Simulation summary

Q: What does r²SCAN give for BeMnS4Zn2 (I-42m, tetragonal) (on the lattice of MgBeZn2S4)?
A: The strong optical absorption onset E_onset at 10 μm⁻¹ is 3.974 eV, the power reflection coefficient at 589 nm is 18.15 %, the real refractive index (589 nm) is 2.484, the optical constant k at λ = 589 nm is 0.000, the real refractive index (193 nm) is 2.629 and the optical constant k at λ = 193 nm is 1.502.

Q: What does PBEsol give for Cu2Ga2Sr (P4/nmm, tetragonal)?
A: The lowest zone-centre optic mode frequency (negative when imaginary) is 33.70 cm⁻¹.

Q: What does HSEsol give for AsHgP (C2, monoclinic) (-3.6% uniaxial strain along [010])?
A: The calculated E_gap is 0.0 eV.

Task: estimate the HSE06 result for CsTe4TlY2 (P-6m2, hexagonal) (+1.2% biaxial strain in the (0001) plane).
Answer: calculated E_gap 1.7 eV

Task: estimate the PBEsol result for BeTl2SiTe4 (Fmm2).
Answer: calculated E_gap 0.0 eV

Q: What does PBEsol give for Au3Ga2 (P-3m1, trigonal)?
A: The DOS near EF (about ±0.2 eV) is 0.296 states/eV per atom.

Task: estimate the PET-OMat-S (machine-learned potential) result for InAl2GaSb3As (Pm) (remark: without LO-TO splitting).
Answer: maximum zone-center phonon frequency (no LO-TO splitting) 321 cm⁻¹

Task: estimate the PET-MAD-S 1.6 (machine-learned potential) result for TaNb7 (I4/mmm) (remark: without LO-TO splitting).
Answer: maximum zone-center phonon frequency (no LO-TO splitting) 190 cm⁻¹

Q: What does PET-OMat-S (machine-learned potential) give for CMoTi2 (Cmcm, orthorhombic) (remark: without LO-TO splitting)?
A: The maximum zone-center phonon frequency (no LO-TO splitting) is 514 cm⁻¹.

Task: estimate the SevenNet-l3i5 (machine-learned potential) result for Au3SbO6 (Cmmm).
Answer: cell volume per atom 15 Å³/atom

Task: estimate the Stillinger-Weber (force field) result for CdHg2S2Se (Cmc21, orthorhombic).
Answer: lowest zone-centre optic mode frequency (negative when imaginary) 59.59 cm⁻¹

Q: What does PBEsol give for F6Mn2Pb (P-31m, trigonal)?
A: The net spin moment is 1.1 μB per atom.

Task: estimate the HSE06 result for Al3GaMg2O8 (R3m, rhombohedral) (-1.2% biaxial strain in the (10-10) plane).
Answer: calculated minimum vertical band gap 5.648 eV, harmonic average of the effective mass of holes over crystal directions 2.183 m0, strain energy 3.676 meV/atom and ⟨σ∥⟩ (tension positive) -4.904 GPa

Task: estimate the PBEsol result for Bi4CrTe7 (C2/m, monoclinic).
Answer: minimum distance from Te to its nearest neighbors 2.693 angstrom and largest Te–ligand distance in the first coordination shell 3.329 angstrom

Task: estimate the WC result for Co3MoSi4 (R3, rhombohedral).
Answer: DOS near EF (about ±0.2 eV) 0.749 states/eV per atom

Q: What does AM05 give for HfPPd (P-62m, hexagonal) (on the lattice of HfPdAs)?
A: The DOS near EF (about ±0.2 eV) is 0.579 states/eV per atom.

Q: What does PET-OMat-S (machine-learned potential) give for CGeSi4Sn2 (Pm, monoclinic) (at 4.5 GPa)?
A: The cell volume per atom is 20 Å³/atom.

Q: What does HSE06 give for AgAuTa16 (C2/m, monoclinic)?
A: The DOS near EF (about ±0.4 eV) is 0.654 states/eV per atom.

Task: estimate the TPSS result for LuCuO3 (Pm-3m).
Answer: DOS near EF (about ±0.2 eV) 0.201 states/eV per atom

Task: estimate the PBEsol result for Ge5NbSiTi2 (C2, monoclinic) (at 8 GPa).
Answer: DOS near EF (about ±0.2 eV) 0.312 states/eV per atom

Q: What does r²SCAN give for Al8CoIrPt4 (C2/m, monoclinic) (-0.8% biaxial strain in the (010) plane)?
A: The cell volume per atom is 15 Å³/atom.

Task: estimate the RPA@r2SCAN result for InLaNi2 (R-3m, rhombohedral).
Answer: formation enthalpy -0.3 eV atom⁻¹

Task: estimate the r²SCAN result for Br6CaRbSb (P312, trigonal).
Answer: K0 12 GPa

Q: What does PET-MAD-S 1.6+D3(BJ) (machine-learned potential) give for F6Li8S (R-3, rhombohedral)?
A: The formation enthalpy is -2.8 eV atom⁻¹.

Q: What does GAM give for AlInTe4Zn (I-4, tetragonal)?
A: The harmonic average of the effective mass of holes over crystal directions is 0.281 m0.

Q: What does r2SCAN-L give for AsHSr (R3m, rhombohedral) (+0.75% biaxial strain in the (0001) plane)?
A: The cell volume per atom is 22 Å³/atom.

Q: What does HSE06+D3(BJ) give for zirconium molybdate (C2/m, monoclinic) (+0.8% uniaxial strain along [001])?
A: The calculated E_gap is 4.3 eV.

Task: estimate the r²SCAN result for AuPd3Y2 (P4mm, tetragonal) (remark: doubtful).
Answer: DOS near EF (about ±0.2 eV) 0.379 states/eV per atom

Q: What does PBEsol give for Hg3PbTe4 (Amm2, orthorhombic) (Imm2 order)?
A: The cell volume per atom is 37 Å³/atom.

Task: estimate the Stillinger-Weber (force field) result for CdS2Te2Zn3 (R3m, rhombohedral).
Answer: shear modulus (VRH average) 30.88 GPa, aggregate Young's modulus Y (VRH) 82.73 GPa, C11 147.9 GPa, C12 73.66 GPa, C13 56.58 GPa and C33 115.2 GPa

Task: estimate the AM05 result for Na2Se4SiZn (I-4, tetragonal) (remark: doubtful).
Answer: harmonic average of the effective mass of holes over crystal directions 0.556 m0

Task: estimate the r²SCAN result for F6MnTl2 (P-3m1, trigonal).
Answer: cell volume per atom 16 Å³/atom